First-principles data

[r2SCAN+D4] B8N3P4As (space group Pmm2): computed widest gap in the density of states around EF = 0.751 eV, computed occupied-unoccupied gap = 0.751 eV